AgNbO3/KNbO3 on Ba0.5Pb0.5TiO3(001)
functional: a dielectric-dependent hybrid + spin-orbit coupling
valence band lineup (AgNbO3 measured from KNbO3): 0.670 eV
calculated energy gap of AgNbO3: 2.27 eV
calculated energy gap of KNbO3: 2.93 eV

calcium stannate/lead titanate heterojunction, (001) orientation, at the in-plane lattice constant of LaAl0.5Sc0.5O3
functional: a dielectric-dependent hybrid + spin-orbit coupling
valence band lineup (CaSnO3 measured from PbTiO3): -1.88 eV
calculated energy gap of CaSnO3: 5.12 eV
calculated energy gap of PbTiO3: 2.45 eV

LaxY1−xScO3 (x = 0.5)/PbHfxTi1−xO3 (x = 0.5) heterojunction, (001) orientation, at the in-plane lattice constant of La0.5Y0.5ScO3
functional: a dielectric-dependent hybrid + spin-orbit coupling
valence band lineup (La0.5Y0.5ScO3 measured from PbHf0.5Ti0.5O3): -0.961 eV
calculated energy gap of La0.5Y0.5ScO3: 6.31 eV
calculated energy gap of PbHf0.5Ti0.5O3: 3.26 eV

gallium antimonide/In0.1875Al0.8125As0.5625Sb0.4375 heterojunction, (001) orientation, at the in-plane lattice constant of In0.7Al0.3As
functional: HSE06 + spin-orbit coupling
valence band lineup (GaSb measured from In0.1875Al0.8125As0.5625Sb0.4375): 0.839 eV
calculated energy gap of GaSb: 0.701 eV

Si1−xGex (x = 0.96875)/ZnSe1−xTex (x = 0.4375) heterojunction, (110) orientation, at the in-plane lattice constant of In0.125Ga0.875As
functional: HSE06 + spin-orbit coupling
valence band lineup (Si0.03125Ge0.96875 measured from ZnSe0.5625Te0.4375): 0.948 eV
calculated energy gap of Si0.03125Ge0.96875: 0.546 eV
calculated energy gap of ZnSe0.5625Te0.4375: 1.94 eV

KTaxSb1−xO3 (x = 0.5)/PbHfxTi1−xO3 (x = 0.5) heterojunction, (001) orientation, at the in-plane lattice constant of La0.5Y0.5ScO3
functional: a dielectric-dependent hybrid + spin-orbit coupling
valence band lineup (KTa0.5Sb0.5O3 measured from PbHf0.5Ti0.5O3): -1.40 eV
calculated energy gap of KTa0.5Sb0.5O3: 4.91 eV
calculated energy gap of PbHf0.5Ti0.5O3: 3.26 eV

SrSnO3/AgNbO3 on GdScO3(001)
functional: a dielectric-dependent hybrid + spin-orbit coupling
valence band lineup (SrSnO3 measured from AgNbO3): -1.39 eV
calculated energy gap of SrSnO3: 4.50 eV
calculated energy gap of AgNbO3: 2.27 eV

NaSbO3/LaAl0.5Sc0.5O3 on LaAl0.5Sc0.5O3(001)
functional: a dielectric-dependent hybrid + spin-orbit coupling
valence band lineup (NaSbO3 measured from LaAl0.5Sc0.5O3): -0.672 eV
calculated energy gap of NaSbO3: 3.17 eV
calculated energy gap of LaAl0.5Sc0.5O3: 6.40 eV

In0.5Al0.0625Ga0.4375As/In0.5625Al0.4375P on InP(001)
functional: HSE06 + spin-orbit coupling
valence band lineup (In0.5Al0.0625Ga0.4375As measured from In0.5625Al0.4375P): 0.476 eV
calculated energy gap of In0.5Al0.0625Ga0.4375As: 0.742 eV

magnesium selenide/AlP1−xSbx (x = 0.625) heterojunction, (110) orientation, at the in-plane lattice constant of AlAs0.625Sb0.375
functional: HSE06 + spin-orbit coupling
valence band lineup (MgSe measured from AlP0.375Sb0.625): -2.16 eV
calculated energy gap of MgSe: 3.54 eV
calculated energy gap of AlP0.375Sb0.625: 1.31 eV

β-(AlxGa1−x)2O3 (x = 0.125)/β-(AlxGa1−x)2O3 (x = 0.625) heterojunction, (−201) orientation, at the in-plane lattice constant of β-AlGaO3
functional: a dielectric-dependent hybrid + spin-orbit coupling
remark: this method failed a lab check: barrier for holes
valence band lineup (β-Al0.25Ga1.75O3 measured from β-Al1.25Ga0.75O3): 0.284 eV

AlxGa1−xN (x = 0.6875)/gallium nitride heterojunction, (0001) orientation, at the in-plane lattice constant of GaN
functional: HSE06 + spin-orbit coupling
remark: this method failed a lab check: barrier for holes
valence band lineup (Al0.6875Ga0.3125N measured from GaN): -0.410 eV

β-Al0.25Ga1.75O3/β-Al1.25In0.5Ga0.25O3 on β-Al0.25Ga1.75O3(001)
functional: a dielectric-dependent hybrid + spin-orbit coupling
remark: this method failed a lab check: barrier for holes
valence band lineup (β-Al0.25Ga1.75O3 measured from β-Al1.25In0.5Ga0.25O3): 0.0907 eV

AgNbO3/NaTa0.25Nb0.75O3 on GdScO3(001)
functional: a dielectric-dependent hybrid + spin-orbit coupling
valence band lineup (AgNbO3 measured from NaTa0.25Nb0.75O3): 0.777 eV
calculated energy gap of AgNbO3: 2.27 eV
calculated energy gap of NaTa0.25Nb0.75O3: 3.33 eV

In0.375Al0.1875Ga0.4375N/Al0.875Ga0.125N on In0.0625Ga0.9375N(0001)
functional: HSE06 + spin-orbit coupling
remark: this method failed a lab check: barrier for holes
valence band lineup (In0.375Al0.1875Ga0.4375N measured from Al0.875Ga0.125N): 0.587 eV

InxGa1−xN (x = 0.25)/AlxGa1−xN (x = 0.6875) heterojunction, (10−10) orientation, at the in-plane lattice constant of GaN
functional: HSE06 + spin-orbit coupling
remark: this method failed a lab check: barrier for holes
valence band lineup (In0.25Ga0.75N measured from Al0.6875Ga0.3125N): 0.574 eV

InxAl1−xP (x = 0.625)/Zn0.75Mg0.25Se0.875Te0.125 heterojunction, (110) orientation, at the in-plane lattice constant of GaAs
functional: HSE06 + spin-orbit coupling
valence band lineup (In0.625Al0.375P measured from Zn0.75Mg0.25Se0.875Te0.125): 0.221 eV
calculated energy gap of In0.625Al0.375P: 2.08 eV
calculated energy gap of Zn0.75Mg0.25Se0.875Te0.125: 2.25 eV

In0.3125Al0.6875As0.875P0.125/In0.5Al0.5As0.375P0.625 heterojunction, (001) orientation, at the in-plane lattice constant of InP
functional: HSE06 + spin-orbit coupling
valence band lineup (In0.3125Al0.6875As0.875P0.125 measured from In0.5Al0.5As0.375P0.625): 0.110 eV
calculated energy gap of In0.3125Al0.6875As0.875P0.125: 1.76 eV

NaTaxSb1−xO3 (x = 0.5)/lead titanate heterojunction, (001) orientation, at the in-plane lattice constant of CaTiO3
functional: a dielectric-dependent hybrid + spin-orbit coupling
valence band lineup (NaTa0.5Sb0.5O3 measured from PbTiO3): -2.17 eV
calculated energy gap of NaTa0.5Sb0.5O3: 5.56 eV
calculated energy gap of PbTiO3: 2.16 eV

cadmium selenide/indium arsenide heterojunction, (110) orientation, at the in-plane lattice constant of CdSe
functional: HSE06 + spin-orbit coupling
valence band lineup (CdSe measured from InAs): -0.828 eV
calculated energy gap of CdSe: 1.39 eV
calculated energy gap of InAs: 0.244 eV

CaSnxGe1−xO3 (x = 0.5)/lead titanate heterojunction, (001) orientation, at the in-plane lattice constant of LaAl0.5Ga0.5O3
functional: a dielectric-dependent hybrid + spin-orbit coupling
valence band lineup (CaSn0.5Ge0.5O3 measured from PbTiO3): -1.97 eV
calculated energy gap of CaSn0.5Ge0.5O3: 4.90 eV
calculated energy gap of PbTiO3: 2.24 eV

sodium antimonate/lead titanate heterojunction, (001) orientation, at the in-plane lattice constant of K0.5Na0.5NbO3
functional: a dielectric-dependent hybrid + spin-orbit coupling
valence band lineup (NaSbO3 measured from PbTiO3): -1.80 eV
calculated energy gap of NaSbO3: 3.04 eV
calculated energy gap of PbTiO3: 2.46 eV

β-(AlxGa1−x)2O3 (x = 0.125)/β-AlGaO3 heterojunction, (001) orientation, at the in-plane lattice constant of β-Al0.25Ga1.75O3
functional: a dielectric-dependent hybrid + spin-orbit coupling
remark: this method failed a lab check: barrier for holes
valence band lineup (β-Al0.25Ga1.75O3 measured from β-AlGaO3): 0.0850 eV

CaxPb1−xSnO3 (x = 0.5)/calcium stannate heterojunction, (001) orientation, at the in-plane lattice constant of TbScO3
functional: a dielectric-dependent hybrid + spin-orbit coupling
valence band lineup (Ca0.5Pb0.5SnO3 measured from CaSnO3): 1.57 eV
calculated energy gap of Ca0.5Pb0.5SnO3: 3.46 eV
calculated energy gap of CaSnO3: 5.01 eV